Relaxed structures from a DFT study of Cl on As's site in Al2SbAs (P-4m2)

They can include metastable forms and reference structures, such as a clean host or a free molecule. Learned potentials proposed many of the starting structures, and made any amorphous part.

A periodic cell (Al48As23ClSb24, charge +1, atomic moments summing to 0.3 μB), relaxed in r2SCAN+rVV10:
96
Lattice="0 8.3578 11.8363 8.3578 -12.5367 0 8.3578 12.5367 0" pbc="T T T"
Sb 8.358 -8.33 0.001
Sb 4.173 -4.198 0
Sb 8.349 -0.015 0.007
Sb 12.529 4.163 0.002
Sb 8.365 12.449 0.016
Sb 4.125 -0.004 0.079
Al 7.988 -10.477 1.411
Al 4.379 2.174 1.513
Al 8.328 -6.244 1.609
Al 4.169 -2.139 1.627
Al 8.345 -2.103 1.596
Al 12.531 -2.093 1.597
Al 8.363 2.075 1.595
Al 12.482 2.072 1.59
Al 8.36 6.242 1.597
Al 4.207 6.309 1.586
Al 12.521 6.25 1.596
Al 8.342 10.367 1.628
Cl 2.321 2.633 2.831
As 10.453 -6.155 2.915
As 10.438 -2.077 2.948
As 6.249 -6.268 2.965
As 6.262 -2.11 2.968
As 6.303 2.09 3.011
As 10.425 2.061 2.976
As 14.538 2.073 3.024
As 10.44 6.181 2.96
As 6.274 6.266 2.963
As 10.434 10.246 2.955
As 6.253 10.422 2.971
Al 6.255 -4.188 4.341
Al 10.445 -4.121 4.336
Al 6.24 -0.034 4.338
Al 10.425 -0.019 4.33
Al 10.443 4.131 4.342
Al 6.295 4.2 4.342
Al 14.609 4.201 4.336
Al 6.265 8.342 4.343
Al 10.376 12.275 4.311
Al 14.604 -0.05 4.353
Al 2.155 4.443 4.378
Al 10.436 8.22 4.356
Sb 8.355 -4.19 5.918
Sb 4.12 -0.027 5.883
Sb 8.335 -0.025 5.92
Sb 12.509 -0.026 5.929
Sb 0.024 4.149 5.873
Sb 4.215 4.173 5.944
Sb 12.533 4.166 5.939
Sb 4.172 8.346 5.927
Sb 8.347 8.332 5.939
Sb 12.529 8.336 5.935
Sb 8.337 12.49 5.934
Sb 8.364 4.173 5.951
Al 8.372 -6.287 7.498
Al 8.342 -2.108 7.519
Al 4.149 2.048 7.501
Al 8.347 2.064 7.514
Al 12.531 2.067 7.516
Al 4.177 6.271 7.538
Al 8.339 6.263 7.549
Al 12.533 6.257 7.532
Al 4.174 10.428 7.527
Al 8.338 10.413 7.544
Al 12.525 10.438 7.515
Al 8.382 14.602 7.492
As 6.284 14.621 8.841
As 6.265 -2.108 8.887
As 10.435 -2.105 8.88
As 6.247 2.067 8.858
As 10.436 2.072 8.882
As 14.642 6.243 8.866
As 2.084 6.258 8.892
As 6.245 6.263 8.915
As 10.44 6.255 8.89
As 6.244 10.419 8.904
As 10.439 10.434 8.88
As 10.441 14.615 8.881
Al 6.249 -0.013 10.232
Al 10.448 -0.023 10.23
Al 6.247 4.15 10.234
Al 2.084 4.165 10.249
Al 10.439 4.164 10.245
Al 14.63 4.156 10.224
Al 10.437 8.346 10.242
Al 14.62 8.331 10.235
Al 2.088 8.359 10.241
Al 6.297 12.539 10.205
Al 10.442 12.519 10.239
Al 6.231 8.349 10.292
Sb 8.341 4.173 11.823
Sb 12.542 4.196 11.815
Sb 12.533 8.344 11.832
Sb 8.356 12.518 11.834
Sb 4.203 12.601 11.793
Sb 8.346 16.679 11.828

A periodic cell (Al24As11ClSb12, charge +2), relaxed in r2SCAN+rVV10 with forces of up to 0.12 eV/Å left:
48
Lattice="-4.1789 -8.3578 -5.9181 4.1789 -8.3578 5.9181 -8.3578 4.1789 5.9181" pbc="T T T"
As -6.385 -6.268 -2.893
Al -2.076 -12.539 -1.585
Al -6.267 -8.413 -1.619
Al -6.293 -4.132 -1.604
Al -2.005 -8.543 -1.476
Al -2.029 -3.933 -1.412
Sb -4.163 -12.549 0.001
Sb -8.306 -8.387 0.026
Sb -4.169 -8.35 -0.038
Sb -4.203 -4.242 -0.012
Sb -8.346 -4.208 0.054
Al -0.49 -14.612 1.323
Al -4.168 -10.452 1.564
Al -0.025 -10.422 1.649
Al -8.271 -6.313 1.614
Al -4.135 -6.309 1.615
Al -8.156 -2.116 1.589
Al -4.134 -2.119 1.571
Al 0.02 -2.104 1.635
Al 0.015 -6.279 1.661
As -6.235 -10.446 2.949
As -10.388 -6.292 2.931
As -2.115 -10.423 2.965
As -6.209 -6.304 2.987
As -2.076 -6.29 2.989
As -6.168 -2.117 3.017
As -2.071 -2.128 2.952
Cl -10.145 -2.138 3.057
Al -6.217 -12.504 4.318
Al -6.212 -8.397 4.325
Al 2.094 -8.34 4.342
Al -6.191 -4.224 4.34
Al -2.07 -4.195 4.326
Al -6.191 0.003 4.326
Al -2.093 -8.366 4.355
Sb 0.008 -8.374 5.931
Sb -8.307 -8.283 5.918
Sb -4.128 -4.191 5.95
Sb -8.31 4.13 5.921
Sb -4.175 -8.364 5.987
Sb -8.26 -4.166 5.956
Sb -8.256 -0.023 5.96
Al -4.146 -6.259 7.544
Al -0.068 -6.278 7.504
Al -4.159 -2.108 7.534
As -2.091 -6.261 8.925
As -6.254 -6.235 8.862
As -6.234 -2.087 8.901

A periodic cell (Al24As11ClSb12, charge +2), relaxed in r2SCAN+rVV10 with forces of up to 0.15 eV/Å left:
48
Lattice="-4.1789 -8.3578 -5.9181 4.1789 -8.3578 5.9181 -8.3578 4.1789 5.9181" pbc="T T T"
As -6.27 -6.285 -2.952
Al -6.288 -4.164 -1.657
Al -2.082 -12.573 -1.581
Al -6.288 -8.399 -1.639
Al -2.081 -8.596 -1.519
Al -2.11 -3.634 -1.285
Sb -4.205 -8.344 -0.04
Sb -8.362 -4.251 -0.035
Sb -4.261 -4.206 0.013
Al -0.146 -14.677 1.467
Al -8.221 -2.157 1.491
Al -4.19 -10.445 1.563
Al -0.06 -10.43 1.591
Al -8.315 -6.325 1.567
Al -4.143 -6.298 1.607
Al -0.036 -6.302 1.628
Al -4.198 -2.089 1.596
Al -0.008 -2.125 1.605
Cl -10.414 -2.341 2.8
As -6.271 -10.444 2.927
As -2.123 -10.428 2.95
As -10.418 -6.347 2.908
As -6.247 -6.298 2.937
As -2.098 -2.126 2.938
As -2.098 -6.296 2.991
As -6.272 -2.108 2.992
Al -6.26 -12.522 4.272
Al -6.261 -8.379 4.289
Al 2.077 -8.291 4.318
Al -6.235 -4.226 4.299
Al -2.082 -4.192 4.317
Al -6.251 0.017 4.289
Al -2.104 -8.379 4.354
Sb -4.218 -8.367 5.949
Sb 0.001 -8.368 5.921
Sb -8.317 -8.344 5.933
Sb -8.321 -4.17 5.894
Sb -4.166 -4.198 5.908
Sb 0.005 -4.182 5.912
Sb -8.311 -0.047 5.923
Sb -4.175 -0.04 5.892
Sb -8.334 4.109 5.887
Al -4.137 -6.264 7.509
Al 0.003 -6.271 7.489
Al -4.182 -2.113 7.494
As -6.276 -6.152 8.798
As -2.069 -6.263 8.868
As -6.268 -2.073 8.852

A periodic cell (Al24As11ClSb12), relaxed in r2SCAN+rVV10:
48
Lattice="-4.1789 -8.3578 -5.9181 4.1789 -8.3578 5.9181 -8.3578 4.1789 5.9181" pbc="T T T"
Al -4.087 -6.73 -3.905
As -2.092 -10.522 -2.893
As -6.363 -6.319 -2.917
Al -2.581 -8.247 -1.972
Al -6.31 -4.194 -1.611
Al -2.006 -3.804 -1.577
Al -2.044 -12.615 -1.495
Al -6.362 -8.382 -1.545
Sb -0.3 -8.332 -0.276
Sb -4.148 -4.249 -0.099
Sb -4.274 -8.421 0.045
Sb -0.054 -0.086 -0.011
Sb -8.419 -8.312 0.052
Sb -8.396 -4.12 0.06
Sb 0.042 -12.808 0.212
Al -0.115 -10.456 1.408
Al -7.956 -1.91 1.406
Al -0.045 -6.344 1.477
Al -4.063 -2.135 1.525
Al -4.233 -10.496 1.62
Al -4.201 -6.309 1.581
Al 0.058 -2.163 1.604
Al -8.384 -6.231 1.651
Cl -9.74 -1.334 2.837
As -2.112 -10.467 2.925
As -2.082 -6.245 2.892
As 2.031 -6.246 2.912
As -6.313 -10.453 2.983
As -6.282 -6.282 2.98
As -6.098 -2.081 2.958
As -2.038 -2.094 2.953
Al -2.047 -8.335 4.21
Al 2.07 -8.295 4.273
Al -6.367 -4.18 4.313
Al -2.107 -4.179 4.295
Al -6.25 0.033 4.294
Al -6.313 -12.522 4.351
Al -6.342 -8.385 4.373
Sb -4.117 -8.226 5.782
Sb -0.007 -8.382 5.879
Sb -0.032 -4.212 5.926
Sb -4.232 -4.119 5.874
Sb -8.326 -0.011 5.898
Al -0.041 -6.307 7.496
Al -4.179 -6.196 7.467
Al -4.216 -2.07 7.519
As -6.345 -6.108 8.713
As -2.116 -6.241 8.87

A periodic cell (Al24As11ClSb12, charge +1, atomic moments summing to 0.3 μB), relaxed in r2SCAN+rVV10:
48
Lattice="-4.1789 -8.3578 -5.9181 4.1789 -8.3578 5.9181 -8.3578 4.1789 5.9181" pbc="T T T"
As -6.369 -6.272 -2.938
Cl -2.586 -5.947 -2.917
Al -2.113 -12.593 -1.615
Al -6.283 -8.384 -1.626
Al -6.307 -4.163 -1.619
Al -2.067 -8.743 -1.455
Al -2.189 -3.982 -1.532
Sb -4.197 -8.35 -0.022
Sb -12.515 -4.156 0.029
Sb -8.365 -4.19 -0.003
Sb -4.249 -4.163 0.023
Al -0.258 -14.554 1.517
Al -0.001 -2.124 1.547
Al -4.199 -10.451 1.583
Al -0.039 -10.425 1.591
Al -8.301 -6.284 1.573
Al -4.151 -6.268 1.59
Al -0.032 -6.257 1.583
Al -8.096 -2.129 1.57
Al -4.097 -2.071 1.598
As 2.068 -10.392 2.93
As -10.427 -6.381 2.871
As 2.073 -6.291 2.933
As -2.026 -2.11 2.949
As -6.28 -10.443 2.951
As -2.117 -10.428 2.955
As -6.236 -6.296 2.958
As -2.086 -6.263 2.958
As -6.122 -2.092 2.993
Al -6.27 -12.51 4.318
Al -6.249 -8.383 4.327
Al -2.102 -8.347 4.322
Al 2.084 -8.331 4.339
Al -6.216 -4.202 4.294
Al -2.081 -4.182 4.319
Al -6.246 0.011 4.305
Sb -8.379 -0.037 5.841
Sb -4.175 -8.384 5.947
Sb -0.009 -8.355 5.916
Sb -8.372 -8.312 5.886
Sb -8.306 -4.16 5.893
Sb -4.165 -4.19 5.92
Sb -0.005 -4.186 5.921
Sb -4.169 -0.015 5.912
Al -4.182 -6.273 7.508
Al -0.069 -6.27 7.505
Al -4.189 -2.099 7.5
As -2.125 -6.253 8.896

A periodic cell (Al24As11ClSb12, charge +1, atomic moments summing to 0.3 μB), relaxed in r2SCAN+rVV10 with forces of up to 0.20 eV/Å left:
48
Lattice="-4.1789 -8.3578 -5.9181 4.1789 -8.3578 5.9181 -8.3578 4.1789 5.9181" pbc="T T T"
Sb -4.164 -8.366 -5.893
As -6.324 -6.25 -2.911
Al -2.098 -12.617 -1.604
Al -2.102 -8.618 -1.583
Al -6.258 -8.376 -1.605
Al -6.294 -4.13 -1.587
Al -2.091 -3.962 -1.555
Sb -4.173 -12.526 0.001
Sb -8.343 -8.352 -0.014
Sb -4.169 -8.363 -0.015
Sb -8.389 -4.181 0.035
Sb -4.189 -4.194 -0.015
Al -0.244 -14.584 1.476
Al -8.145 -2.042 1.495
Al -4.194 -10.437 1.59
Al -0.027 -10.403 1.598
Al -8.333 -6.292 1.601
Al -4.153 -6.284 1.586
Al -0.015 -6.278 1.585
Al -4.147 -2.088 1.574
Al -0.002 -2.117 1.589
Cl -10.422 -1.706 2.846
As -10.438 -6.406 2.918
As -2.072 -2.095 2.948
As -6.284 -10.437 2.953
As -2.107 -10.421 2.956
As -6.245 -6.27 2.951
As -2.082 -6.257 2.955
As -6.216 -2.087 2.994
Al -6.276 -12.501 4.316
Al -6.264 -8.362 4.305
Al -2.073 -8.338 4.314
Al 2.09 -8.336 4.325
Al -6.264 -4.199 4.326
Al -2.075 -4.172 4.315
Al -6.252 0.029 4.32
Sb -8.353 -8.301 5.907
Sb -4.175 -8.304 5.907
Sb 0.006 -8.348 5.924
Sb -8.375 -4.169 5.888
Sb -4.166 -4.157 5.903
Sb -8.354 -0.016 5.894
Al -0.031 -6.252 7.503
Al -4.16 -6.223 7.509
Al -4.187 -2.079 7.5
As -6.264 -6.203 8.831
As -2.096 -6.242 8.891
As -6.271 -2.124 8.854

A periodic cell (Al24As11ClSb12, charge +2), relaxed in r2SCAN+rVV10:
48
Lattice="-4.1789 -8.3578 -5.9181 4.1789 -8.3578 5.9181 -8.3578 4.1789 5.9181" pbc="T T T"
As -6.417 -6.255 -2.91
Al -6.324 -8.408 -1.653
Al -2.127 -12.618 -1.622
Al -6.327 -4.132 -1.591
Al -2.044 -4.048 -1.57
Al -2.102 -8.895 -1.301
Sb -4.185 -4.231 -0.071
Sb -4.263 -8.352 -0.022
Sb -8.413 -4.157 0.046
Al -0.536 -14.611 1.298
Al -4.178 -2.119 1.526
Al -8.203 -2.017 1.535
Al -4.219 -10.468 1.57
Al -0.04 -10.448 1.618
Al -8.32 -6.283 1.579
Al -4.165 -6.273 1.583
Al -0.037 -6.271 1.605
Al -0.053 -2.123 1.595
As -6.294 -10.455 2.932
As -2.138 -10.438 2.939
As -10.452 -6.386 2.882
As -6.251 -6.294 2.938
As -2.106 -6.28 2.949
As 2.073 -6.316 2.935
As -2.124 -2.127 2.927
Cl -10.193 -1.818 2.93
As -6.221 -2.098 2.967
Al -6.274 -12.51 4.297
Al -6.256 -8.388 4.28
Al -2.106 -8.36 4.299
Al 2.063 -8.373 4.309
Al -6.245 -4.214 4.277
Al -2.108 -4.196 4.301
Al -6.248 0.007 4.307
Sb -0.024 -8.37 5.897
Sb -8.356 -8.301 5.874
Sb -4.192 -8.306 5.899
Sb -8.302 -4.179 5.916
Sb -4.186 -4.162 5.896
Sb -0.026 -4.194 5.899
Sb -8.33 -0.023 5.911
Sb -4.179 -0.003 5.911
Sb -8.354 4.13 5.912
Al -0.109 -6.279 7.483
Al -4.189 -6.229 7.493
Al -4.203 -2.092 7.491
As -6.282 -6.252 8.835
As -2.14 -6.258 8.893

A periodic cell (Al24As11ClSb12, charge +2), relaxed in HSE06:
48
Lattice="-4.1789 -8.3578 -5.9181 4.1789 -8.3578 5.9181 -8.3578 4.1789 5.9181" pbc="T T T"
As -6.407 -6.26 -2.94
Al -6.325 -4.125 -1.662
Al -2.117 -12.524 -1.615
Al -2.028 -8.501 -1.569
Al -6.3 -8.391 -1.639
Al -2.113 -3.639 -1.281
Sb -4.18 -8.312 -0.089
Sb -8.376 -4.224 -0.029
Sb -4.281 -4.187 -0.006
Al -0.532 -14.612 1.267
Al -4.211 -10.41 1.519
Al -8.2 -2.156 1.527
Al -0.087 -10.404 1.606
Al -8.329 -6.305 1.564
Al -4.172 -6.285 1.583
Al -0.05 -6.279 1.618
Al -4.198 -2.067 1.573
Al -0.015 -2.083 1.608
As -6.283 -10.42 2.907
As -2.163 -10.401 2.935
As -10.431 -6.292 2.903
As -6.258 -6.284 2.941
As 2.07 -6.229 2.932
Cl -10.188 -2.367 2.932
As -2.11 -2.105 2.923
As -2.123 -6.274 2.971
As -6.24 -2.098 2.993
Al -6.269 -12.48 4.273
Al -6.262 -8.374 4.289
Al -2.143 -8.352 4.343
Al 2.037 -8.28 4.303
Al -6.239 -4.212 4.311
Al -2.105 -4.175 4.301
Al -6.254 0.028 4.292
Sb -8.354 -8.275 5.891
Sb -0.038 -8.34 5.907
Sb -8.318 -4.163 5.915
Sb -4.174 -4.181 5.911
Sb -0.022 -4.162 5.891
Sb -8.31 -0.007 5.936
Sb -4.182 -0.02 5.896
Sb -4.237 -8.37 5.968
Al -4.184 -6.249 7.503
Al -0.108 -6.245 7.475
Al -4.205 -2.094 7.488
As -6.309 -6.154 8.811
As -2.138 -6.238 8.887
Sb -4.187 -4.222 11.786

A periodic cell (Al24As11ClSb12, charge +1, net moment 1 μB), relaxed in HSE06 with forces of up to 0.11 eV/Å left:
48
Lattice="-4.1789 -8.3578 -5.9181 4.1789 -8.3578 5.9181 -8.3578 4.1789 5.9181" pbc="T T T"
As -6.352 -6.277 -2.875
Al -2.108 -12.65 -1.58
Al -2.122 -8.609 -1.612
Al -6.26 -8.415 -1.578
Al -6.301 -4.151 -1.554
Al -2.049 -3.968 -1.533
Sb -8.339 -8.38 0.012
Sb -4.172 -8.396 0.006
Sb -0.031 -8.384 -0.027
Sb -4.171 -4.224 -0.016
Sb 0.016 -0.065 0.035
Sb -8.394 -4.187 0.08
Al -0.354 -14.633 1.43
Al -8.164 -2.027 1.528
Al -4.193 -10.472 1.601
Al -0.041 -10.434 1.611
Al -8.344 -6.32 1.622
Al -4.156 -6.31 1.591
Al -0.013 -6.321 1.592
Al 0.005 -2.156 1.631
Al -4.152 -2.128 1.59
Cl -10.263 -1.621 2.834
As -10.436 -6.45 2.95
As -6.281 -10.468 2.966
As -2.113 -10.452 2.979
As -6.247 -6.301 2.958
As -2.081 -6.283 2.957
As 2.086 -6.333 2.957
As -6.217 -2.112 3.008
As -2.08 -2.129 2.969
Al -6.264 -12.524 4.337
Al -6.257 -8.391 4.313
Al -2.067 -8.357 4.314
Al 2.085 -8.366 4.341
Al -6.274 -4.229 4.337
Al -2.085 -4.209 4.33
Al -6.24 0 4.336
Sb 0.001 -8.386 5.941
Sb -8.348 -8.334 5.917
Sb -4.157 -8.313 5.898
Sb -4.178 -4.184 5.916
Sb -0.007 -4.21 5.94
Sb -8.328 -0.041 5.927
Al -0.052 -6.291 7.525
Al -4.164 -6.248 7.519
Al -4.189 -2.112 7.517
As -6.271 -6.217 8.842
As -2.108 -6.269 8.915

A periodic cell (Al24As11ClSb12), relaxed in HSE06:
48
Lattice="-4.1789 -8.3578 -5.9181 4.1789 -8.3578 5.9181 -8.3578 4.1789 5.9181" pbc="T T T"
Cl -2.874 -5.469 -2.972
As -6.442 -6.258 -2.947
Al -1.63 -8.213 -2.044
Al -2.13 -12.469 -1.68
Al -6.161 -8.379 -1.622
Al -6.313 -4.145 -1.63
Al -2.264 -3.78 -1.438
Sb -3.878 -8.265 -0.289
Sb -0.056 -4.2 -0.058
Sb -4.181 -12.502 -0.027
Sb -8.339 -4.279 -0.012
Sb -4.313 -4.125 0.104
Al -0.402 -14.441 1.428
Al -4.136 -10.318 1.436
Al -8.297 -6.403 1.532
Al -4.147 -6.343 1.524
Al 0.001 -2.076 1.527
Al -0.056 -10.388 1.61
Al -0.045 -6.29 1.588
Al -4.197 -2.035 1.654
Al -8.483 -2.56 1.991
As -10.417 -6.277 2.835
As -6.207 -10.43 2.91
As 2.046 -10.266 2.95
As -2.055 -2.106 2.929
As -2.145 -10.411 2.95
As -6.211 -6.34 2.952
As -2.123 -6.338 2.99
As -6.234 -2.149 3.031
Al -6.24 -12.509 4.307
Al 2.057 -8.214 4.348
Al -2.076 -4.205 4.286
Al -6.252 -0.047 4.338
Al -6.192 -8.406 4.369
Al -2.226 -8.414 4.449
Al -6.165 -4.247 4.357
Sb -8.402 -8.215 5.807
Sb -8.341 -12.443 5.934
Sb -0.051 -8.328 5.939
Sb -8.29 -4.184 5.906
Sb -4.097 -0.124 5.87
Sb -4.102 -4.302 5.957
Sb -4.272 -8.675 6.192
Al -4.213 -6.402 7.531
Al -0.139 -6.226 7.506
Al -4.147 -2.17 7.505
As -6.274 -2.027 8.827
As -2.165 -6.287 8.931

A periodic cell (Al24As11ClSb12, charge +1, net moment 1 μB), relaxed in HSE06 with forces of up to 0.11 eV/Å left:
48
Lattice="-4.1789 -8.3578 -5.9181 4.1789 -8.3578 5.9181 -8.3578 4.1789 5.9181" pbc="T T T"
As -6.456 -6.244 -2.945
Al -6.326 -8.352 -1.653
Al -2.088 -12.595 -1.599
Al -6.331 -4.149 -1.614
Al -2.022 -3.99 -1.557
Al -2.123 -8.763 -1.381
Sb -4.18 -4.21 -0.083
Sb -0.01 -12.574 0.012
Sb -8.351 -8.337 0.006
Sb -4.266 -8.342 -0.011
Sb -8.391 -4.125 0.047
Al -4.113 -2.099 1.522
Al -8.089 -1.986 1.516
Al -0.237 -14.646 1.627
Al -4.217 -10.457 1.574
Al -0.045 -10.468 1.57
Al -4.156 -6.252 1.577
Al -0.021 -6.255 1.581
Al -8.307 -6.249 1.583
Al 0 -2.056 1.579
As -2.127 -10.431 2.93
As -10.426 -6.346 2.898
As -2.088 -6.253 2.94
As -2.071 -2.089 2.931
As -6.287 -10.437 2.951
As -6.239 -6.277 2.953
As -6.14 -2.075 2.972
Cl -9.949 -1.793 3.001
Al -6.297 -12.495 4.335
Al -6.281 -8.372 4.323
Al -2.081 -8.344 4.282
Al 2.075 -8.34 4.301
Al -6.233 -4.188 4.289
Al -2.088 -4.163 4.299
Al -6.237 0.036 4.309
Sb -4.162 -8.286 5.878
Sb -0.012 -8.344 5.894
Sb 4.145 -8.329 5.918
Sb -8.319 -4.173 5.899
Sb -0.01 -4.18 5.897
Sb -4.169 -4.145 5.901
Sb -8.311 0.023 5.927
Al -0.122 -6.259 7.488
Al -4.197 -6.22 7.494
Al -4.192 -2.071 7.5
As -6.298 -6.228 8.815
As -6.283 -2.103 8.845
As -2.159 -6.232 8.895

A periodic cell (Al24As11ClSb12, charge -2), relaxed in HSE06 with forces of up to 0.13 eV/Å left:
48
Lattice="-4.1789 -8.3578 -5.9181 4.1789 -8.3578 5.9181 -8.3578 4.1789 5.9181" pbc="T T T"
Al -4.026 -6.705 -4.091
As -6.259 -6.342 -2.983
Cl -2.343 -5.043 -2.792
Al -2.051 -7.905 -2.573
Al -6.225 -4.219 -1.681
Al -1.999 -12.468 -1.561
Al -6.188 -8.379 -1.552
Al -2.158 -3.477 -1.287
Sb -0.226 -8.379 -0.229
Sb -3.918 -8.282 -0.222
Sb -8.285 -4.298 -0.091
Sb -4.151 -12.488 -0.01
Sb -0.017 -4.211 0.038
Sb 0.021 -12.762 0.143
Sb -4.269 -4.098 0.127
Al -0.056 -10.434 1.449
Al -4.153 -10.312 1.493
Al -0.045 -6.408 1.521
Al -8.321 -6.357 1.556
Al -4.171 -6.345 1.552
Al 0.089 -2.119 1.581
Al -4.168 -2.023 1.694
Al -8.441 -2.521 1.891
As -6.227 -10.45 2.945
As -2.096 -10.443 2.926
As 2.009 -10.139 2.866
As -10.375 -6.234 2.942
As -6.242 -6.321 2.983
As -2.101 -6.337 2.977
As -6.224 -2.118 3.029
As -2.012 -2.104 2.955
Al -6.246 -12.577 4.293
Al 2.041 -8.156 4.261
Al -2.066 -4.209 4.3
Al -6.283 -0.027 4.342
Al -6.276 -8.408 4.41
Al -2.183 -8.425 4.411
Al -6.298 -4.218 4.382
Sb -0.008 -8.337 5.926
Sb -4.154 -4.283 5.927
Sb -4.147 -0.099 5.897
Sb -4.241 -8.64 6.113
Al -4.21 -6.386 7.517
Al 0.005 -6.24 7.507
Al -4.159 -2.162 7.515
As -6.293 -1.946 8.81
As -2.097 -6.313 8.86
Sb -4.232 -4.284 11.7

A periodic cell (Al24As11ClSb12, charge -1, net moment 1 μB), relaxed in HSE06:
48
Lattice="-4.1789 -8.3578 -5.9181 4.1789 -8.3578 5.9181 -8.3578 4.1789 5.9181" pbc="T T T"
Al -4.065 -6.688 -3.862
As -2.096 -10.549 -2.858
As -6.375 -6.335 -2.916
Al -2.533 -8.241 -1.983
Al -6.313 -4.221 -1.604
Al -1.985 -12.644 -1.495
Al -6.332 -8.387 -1.526
Al -1.982 -3.835 -1.53
Sb -0.294 -8.365 -0.234
Sb -4.15 -4.271 -0.08
Sb -0.044 -0.065 0.028
Sb -8.401 -8.354 0.074
Sb -4.228 -8.429 0.055
Sb -8.382 -4.164 0.084
Sb 0.041 -12.807 0.245
Al -0.107 -10.457 1.438
Al -7.95 -1.942 1.423
Al -0.033 -6.4 1.512
Al -4.062 -2.151 1.544
Al -4.223 -10.508 1.628
Al -4.197 -6.327 1.604
Al 0.063 -2.144 1.636
Al -8.39 -6.273 1.687
As -2.111 -10.487 2.939
As -2.078 -6.269 2.913
As 2.044 -6.286 2.938
Cl -9.679 -1.377 2.883
As -6.302 -10.472 3.001
As -6.279 -6.294 3.006
As -6.088 -2.108 2.984
As -2.041 -2.112 2.98
Al -2.036 -8.36 4.232
Al 2.099 -8.335 4.294
Al -2.09 -4.206 4.321
Al -6.247 0.008 4.322
Al -6.31 -12.541 4.377
Al -6.371 -8.4 4.389
Al -6.359 -4.203 4.356
Sb -4.125 -8.255 5.795
Sb 0.009 -8.391 5.898
Sb -4.209 -4.156 5.905
Sb 0.011 -4.225 5.926
Sb -8.31 -0.029 5.963
Al -0.05 -6.312 7.517
Al -4.177 -6.235 7.5
Al -4.211 -2.103 7.554
As -6.332 -6.156 8.75
As -2.117 -6.263 8.898

A periodic cell (Al24As11ClSb12, charge +2), relaxed in DD-RSH-CAM:
48
Lattice="-4.1789 -8.3578 -5.9181 4.1789 -8.3578 5.9181 -8.3578 4.1789 5.9181" pbc="T T T"
As -6.407 -6.26 -2.938
Al -6.327 -4.125 -1.663
Al -2.115 -12.523 -1.615
Al -2.027 -8.493 -1.576
Al -6.299 -8.392 -1.64
Al -2.113 -3.645 -1.286
Sb -4.178 -8.31 -0.092
Sb -8.377 -4.224 -0.027
Sb -4.283 -4.191 -0.008
Al -0.525 -14.612 1.273
Al -4.211 -10.408 1.518
Al -8.207 -2.157 1.534
Al -0.088 -10.403 1.607
Al -8.328 -6.305 1.565
Al -4.171 -6.285 1.583
Al -0.051 -6.279 1.62
Al -4.199 -2.069 1.572
Al -0.015 -2.085 1.608
As -6.282 -10.419 2.905
As -2.165 -10.4 2.935
As -10.43 -6.291 2.903
As -6.258 -6.285 2.941
As 2.069 -6.228 2.933
Cl -10.19 -2.365 2.932
As -2.111 -2.106 2.923
As -2.124 -6.275 2.973
As -6.242 -2.098 2.994
Al -6.268 -12.478 4.272
Al -6.261 -8.374 4.287
Al -2.145 -8.353 4.345
Al 2.039 -8.28 4.302
Al -6.239 -4.212 4.31
Al -2.105 -4.175 4.3
Al -6.254 0.028 4.291
Sb -8.35 -8.274 5.893
Sb -0.037 -8.341 5.907
Sb -8.318 -4.162 5.913
Sb -4.173 -4.181 5.911
Sb -0.021 -4.162 5.891
Sb -8.309 -0.01 5.934
Sb -4.182 -0.02 5.896
Sb -4.239 -8.372 5.972
Al -4.185 -6.249 7.503
Al -0.108 -6.245 7.476
Al -4.205 -2.094 7.489
As -6.31 -6.154 8.809
As -2.138 -6.237 8.888
Sb -4.184 -4.222 11.788

A periodic cell (Al24As11ClSb12, charge +1, net moment 1 μB), relaxed in DD-RSH-CAM with forces of up to 0.12 eV/Å left:
48
Lattice="-4.1789 -8.3578 -5.9181 4.1789 -8.3578 5.9181 -8.3578 4.1789 5.9181" pbc="T T T"
As -6.352 -6.276 -2.873
Al -2.106 -12.647 -1.58
Al -2.121 -8.608 -1.611
Al -6.261 -8.414 -1.581
Al -6.303 -4.15 -1.553
Al -2.048 -3.977 -1.541
Sb -8.339 -8.38 0.012
Sb -4.172 -8.392 0.004
Sb -0.03 -8.38 -0.03
Sb -4.17 -4.225 -0.019
Sb 0.018 -0.064 0.036
Sb -8.396 -4.184 0.082
Al -0.349 -14.633 1.436
Al -8.171 -2.027 1.534
Al -4.192 -10.471 1.6
Al -0.042 -10.433 1.611
Al -8.342 -6.318 1.621
Al -4.155 -6.307 1.592
Al -0.013 -6.319 1.593
Al 0.004 -2.156 1.629
Al -4.154 -2.13 1.59
Cl -10.263 -1.635 2.841
As -10.436 -6.445 2.947
As -6.28 -10.468 2.964
As -2.114 -10.452 2.979
As -6.247 -6.302 2.958
As -2.081 -6.284 2.957
As 2.086 -6.331 2.959
As -6.218 -2.112 3.008
As -2.081 -2.13 2.968
Al -6.264 -12.523 4.336
Al -6.256 -8.392 4.313
Al -2.067 -8.357 4.315
Al 2.086 -8.367 4.34
Al -6.273 -4.229 4.335
Al -2.085 -4.209 4.329
Al -6.24 0 4.335
Sb 0.002 -8.386 5.941
Sb -8.346 -8.334 5.919
Sb -4.158 -8.314 5.899
Sb -4.178 -4.183 5.916
Sb -0.006 -4.21 5.94
Sb -8.329 -0.042 5.925
Al -0.052 -6.292 7.527
Al -4.164 -6.248 7.519
Al -4.189 -2.112 7.518
As -6.272 -6.219 8.84
As -2.108 -6.268 8.916
